Computed values

[PBE] hexagonal MoB2 (P63/mmc), neutral vacancy on the B sublattice (V_B) (site 3 of 3), 48-atom cell: density of states within about 0.4 eV of the Fermi level = 0.304 states/eV per atom
[PBE] rhombohedral GaAlPSb (R3m): density of states within about 0.4 eV of the Fermi level = 0.053 states/eV per atom
[AM05] rhombohedral Al4Hf2C5 (R-3m), substitutional N impurity at the C site (N_C) (next to 6 Hf), 20% N: density of states within about 0.4 eV of the Fermi level = 0.131 states/eV per atom
[r2SCAN] trigonal CoCuSn2 (P-3m1): density of states within about 0.4 eV of the Fermi level = 0.608 states/eV per atom
[PBEsol] La8Te (P-62m): density of states within about 0.4 eV of the Fermi level = 1.401 states/eV per atom
[BLYP] orthorhombic NbTi3O8 (Cmmm): density of states within about 0.4 eV of the Fermi level = 0.369 states/eV per atom
[LDA] HfTi2N3 (C2/c): density of states within about 0.4 eV of the Fermi level = 0.390 states/eV per atom
[PBE] orthorhombic TaVNbWO8 (Imm2): density of states within about 0.4 eV of the Fermi level = 0.352 states/eV per atom
[SCAN] orthorhombic CoNi4Al2Si3 (Amm2): density of states within about 0.4 eV of the Fermi level = 0.371 states/eV per atom
[PBE] rhombohedral Au5Ga (R32), neutral vacancy on the Ga sublattice (V_Ga), 24-atom cell: density of states within about 0.4 eV of the Fermi level = 0.327 states/eV per atom
[PBE] tetragonal NbMoAl6 (P4/mmm) (remark: doubtful): density of states within about 0.4 eV of the Fermi level = 0.385 states/eV per atom
[PBE] Hf2Zr2N3 (R3m), neutral N vacancy (next to 3 Hf and 3 Zr), 28-atom cell (remark: doubtful): density of states within about 0.4 eV of the Fermi level = 0.475 states/eV per atom
[r2SCAN] beta-Ti3Au (Pm-3n), neutral vacancy on the Au sublattice (V_Au), 32-atom cell: density of states within about 0.4 eV of the Fermi level = 1.080 states/eV per atom
[revPBE] half-Heusler MgCuSb (F-43m): density of states within about 0.4 eV of the Fermi level = 0.135 states/eV per atom
[PBE] hexagonal TaSiC2 (P63mc), neutral Si antisite on the C site (Si_C) (4-fold site), 32-atom cell: density of states within about 0.4 eV of the Fermi level = 0.346 states/eV per atom
[LDA] Ta2Se3S (P3m1): density of states within about 0.4 eV of the Fermi level = 0.492 states/eV per atom
[r2SCAN] rhombohedral Rh5PtB6 (R32), neutral B interstitial (B_i), 24-atom cell: density of states within about 0.4 eV of the Fermi level = 0.270 states/eV per atom
[PBEsol] orthorhombic TaSi4C5 (Imm2), substitutional P impurity at the Si site (P_Si) (site 2 of 2), 25% P: density of states within about 0.4 eV of the Fermi level = 0.235 states/eV per atom
[PBEsol] Hg2MnReO6 (Fm-3m) (remark: not the ground state): density of states within about 0.4 eV of the Fermi level = 0.397 states/eV per atom, spin polarisation near the Fermi level = 31.77 %, largest spin moment on one atom = 3.543 μB
[PBEsol] cubic LiRh2As (Fm-3m), substitutional Pt impurity at the Rh site (Pt_Rh), 1 in 16: density of states within about 0.4 eV of the Fermi level = 0.606 states/eV per atom
[r2SCAN] rhombohedral MoW2N3 (R32): density of states within about 0.4 eV of the Fermi level = 0.531 states/eV per atom
[r²SCAN+D4] tetragonal NaAlSi (P4/nmm): density of states within about 0.4 eV of the Fermi level = 0.109 states/eV per atom
[r2SCAN] trigonal VTaNbC3 (P3m1), substitutional Mo impurity at the vanadium site (Mo_V), 1 in 4: density of states within about 0.4 eV of the Fermi level = 0.379 states/eV per atom
[PW91] orthorhombic NbMoN2 (Pmm2), substitutional C impurity at the N site (C_N) (next to 2 Mo and 4 Nb), 25% C: density of states within about 0.4 eV of the Fermi level = 0.254 states/eV per atom
[PBE] alpha-Tl, under -1% of biaxial strain in the (0001) plane: density of states within about 0.4 eV of the Fermi level = 0.470 states/eV per atom
[r2SCAN] trigonal TiNbCN (P3m1), substitutional B impurity at the C site (B_C), 25% B: density of states within about 0.4 eV of the Fermi level = 0.630 states/eV per atom
[PBEsol] TaNbVN3 (P3), neutral Nb vacancy, 36-atom cell: density of states within about 0.4 eV of the Fermi level = 0.266 states/eV per atom
[PBEsol] trigonal ordered Ta0.5Nb0.5N (P3m1), substitutional Mo impurity at the Ta site (Mo_Ta) (site 3 of 3), 11.1% Mo: density of states within about 0.4 eV of the Fermi level = 0.185 states/eV per atom
[PBEsol] orthorhombic K2Na2Pb2P3N (Fmm2): density of states within about 0.4 eV of the Fermi level = 0.377 states/eV per atom
[r²SCAN+rVV10] Ru3RhAl4 (Im-3m), Pt substituting for Rh, 1 in 4: density of states within about 0.4 eV of the Fermi level = 0.599 states/eV per atom
[PBEsol] Ta3NbC4 (Pmmm), neutral C vacancy (site 1 of 3), 32-atom cell: density of states within about 0.4 eV of the Fermi level = 0.338 states/eV per atom
[PBE+D3(BJ)] triclinic B4N2AsP (P1) (remark: doubtful: it relaxed to a cell whose proportions differ from the given one's by over 8%): density of states within about 0.4 eV of the Fermi level = 0.140 states/eV per atom, energy of mixing from B2NP and B2NAs in the Cm structure = 6.443 meV/atom